Task: estimate the r2SCAN meta-GGA result for KIrAsO$_{6}$ in P312.
Answer: volume 14.6 Å³/atom